First-principles data

compound & symmetry & case & functional & remark & result \\
\hline
m-ZrO₂ & - & V_Zr defect, N↑ − N↓ equivalent to 0 μB at q = 0 and 1 μB at q = -1 & HISS & this method missed its lab check & (0/−1) defect level above the top of the valence band 2.50 eV; (0/−1) defect level below the bottom of the conduction band 3.63 eV \\
amorphous HfO2 with 6.7 OH per nm² & - & reaction Hf(NMe2)4 → HfC8H24N4(H)* (in which the surface's O-H bond parts, with what it took from the surface in brackets; Hf(NMe2)4 = tetrakis(dimethylamido)hafnium) at a full inhibitor layer of (diethylamino)trimethylsilane (bound by SiMe3(NEt2) + H* → SiC3H9* + C4H11N; 2.5 per nm²), less one molecule per cell,, 1.19 nm² cell, gas at 10 Pa & transition-state theory on ωB97M-V//r²SCAN+rVV10 & not checked against measurements; a product has no bond to the surface, and might desorb; one patch of a glass that a learned potential made; the product can fall back, so it assumes a further step that takes 1 s; with estimated vibrations & log10 of the net rate per site in s⁻¹ at 150 °C, ignoring competing reactions -11.8; log10 of the net rate per site in s⁻¹ at 250 °C, ignoring competing reactions -13.5; log10 of the net rate per site in s⁻¹ at 350 °C, ignoring competing reactions -14.7 \\
reaction dmbd* + O* → CH3C(CH)C(CH2)CH3* + OH* on Ru(10-11) & - & dmbd: 2,3-dimethylbutadiene & harmonic transition-state theory on optB88-vdW//rev-vdW-DF2 & the same calculation in rev-vdW-DF2 missed its lab check on barriers & log10(kf/s⁻¹) at 200 °C, per site at unit coverages 1.6; log10(kf/s⁻¹) at 300 °C, per site at unit coverages 3.7; log10(kf/s⁻¹) at 400 °C, per site at unit coverages 5.2; log10 of the reverse rate constant in s⁻¹ at 300 °C, per site at unit coverages 5.2 \\
Si₂₇C₁₈O₄₅H₅₄ supercell representing low-k OSG (SiCOH) with 2 terminal methyls per 3 Si & - & reaction Si-O + HF → Si-F + H-O of one molecule with one Si-O bond, attack on Si bonded to 3 O and 1 C, cleaving one 1.63 Å bond to O that bridges 2 Si at 134°, site chosen for low TS energy & r²SCAN on r²SCAN+rVV10 geometries & the same calculation in r2SCAN+rVV10 missed its lab check on reaction energies; the glass is a bond-switching model & ΔE_rxn (vs. free molecule + empty glass, negative = favourable) -0.26 eV \\
the reaction SiCl2N(CH3)2* → SiClN(CH3)2* + Cl* on Si-terminated ZrSi2(021) (axes c < a < b) & - & - & rev-vdW-DF2 & the barrier may be too low, as DFT didn't follow the whole path & Si-Cl bond length in the transition state (breaking bond) 2.61 Å; rigid-slab imaginary frequency at the first-order saddle point, given as a positive number 83 cm-1; net Bader charge of the adsorbate at the transition state -0.91 e; ΔE_ZPE‡ for the forward reaction -0.01 eV \\
third intermediate in the aqueous cleavage of the Si-O bond of Si(OH)3-OSiH3 (a cluster model of SiO2) by water (helped by HF) & - & 3 further explicit waters, etchant at 1 mol/L, associative path; at this point: adduct & ωB97M-V/SMD//B3LYP-D4 & - & Wiberg bond order (WBO) of the silicon–oxygen bond to the leaving group 0.34; q_IAO(central Si) 1.88 e; intrinsic atomic orbital (IAO) charge of the departing oxygen -0.85 e \\
near-interfacial H_i defect in an a-Al₂O₃/a-InGa₃Zn₂O₈ stack & - & site in a-Al₂O₃ at 5.7 Å from interface no. 2, bound to 1 O in the +1 state and to 2 Al in the -1 state & TASK & one site in one model; its depth differs with its charge; the same calculation in HSE06 missed its lab check & U_eff (q = 0) -3.60 eV \\
gas-phase reaction Zn(nPr)Cl → ZnHCl + propene & - & - & ωB97M-V//PBE0-D3(BJ) & not checked against measurements & heat of reaction at 298 K (ΔH, negative if exothermic) 95.4 kJ mol⁻¹; reaction Gibbs free energy at 298 K and 1 bar 52 kJ mol⁻¹; reaction Gibbs free energy at 500 K and 1 bar 21 kJ mol⁻¹; reaction Gibbs free energy at 700 K and 1 bar -10 kJ mol⁻¹ \\
an isolated pair of neutral C and Zr atoms & - & lowest electronic state found, relative to the separate atoms & scalar-relativistic LDA & not checked against measurements & two-body interaction energy at 0.9 Å separation 59.54 eV; two-body interaction energy at 1 Å separation 32.49 eV; two-body interaction energy at 1.1 Å separation 15.92 eV; two-body interaction energy at 1.2 Å separation 6.029 eV; two-body interaction energy at 1.3 Å separation 0.135 eV; two-body interaction energy at 1.4 Å separation -3.340 eV \\
rutile TiO₂–HfO₂ with (001) superlattice ordering & - & 7 and 1 cation planes in turn, stress-free, space group Pmna, the ideal rutile cell's axes a ≤ b & PBEsol & the same calculation in PBEsol on the r2SCAN+rVV10 structure missed its lab check & ε∞ along a 6.69; b-axis optical permittivity 6.69; optical permittivity ε∞ along c 7.99 \\
clean Si(001)-2×1 & - & reaction SiH3CH3(g) → SiH2CH3* + H* (dissociative adsorption; SiH2CH3 goes to the Ge atom and H to the Si atom) at neighbouring atoms of two dimers in one row (bare Si and bare Ge), 2.36 nm² cell & HSE06-D3(BJ)//r²SCAN+rVV10 & not checked against measurements; a state with two lone dangling bonds may have a lower, spin-polarized form & reaction energy from separated reactants to product -1.98 eV \\
Ir & Fm3̄m & pure shear stress on the (111) plane in the [112̄] direction & r2SCAN & not checked against measurements; approximate; only a few wavevectors were tested & σ_true at first loss of stability (by phonon softening) 18.3 GPa; critical engineering shear strain γc for the first lattice instability 11.0 % \\
diamond (C) & - & Cd_C defect, charge-state-specific ground-state geometry & r2SCAN & - & (0/−1) defect level above the top of the valence band 2.14 eV; pressure derivative of the (0/-1) level position above the valence-band maximum 3 meV/GPa; pressure coefficient of the (0/-1) transition level relative to the conduction band, as depth below the CBM 2 meV/GPa \\
one Kr atom on free-standing graphene with a six-atom hole (one ring) & - & - & HSE06-D3(BJ) on r²SCAN+rVV10 geometries & r2SCAN+rVV10 missed its lab check on the few such cases measured & E_ads (physisorption, negative = bound) -0.167 eV \\
(0001)/(111)-oriented Re(hcp)/Cu(fcc) interface & - & from bottom to top, interface supercell of 13:16 surface cells, strain no more than 0.8%, close-packed rows 14° off those of the crystal before & r²SCAN + Landauer transport & this method missed its lab check; an idealized interface & Sharvin-corrected specific resistance 1.43 fΩ m²; R̄ (incident from bottom Re) 69.6 %; mean electron reflection probability for incidence from the upper Cu 59.6 %; Landauer G/A 0.4504 ×10¹⁵ S/m² \\
Langmuir–Hinshelwood step CH* + O* → C* + OH* on Pt(111) & - & - & optB88-vdW//rev-vdW-DF2 & the same calculation in rev-vdW-DF2 missed its lab check & transition-state energy relative to the separately adsorbed reactants 2.03 eV \\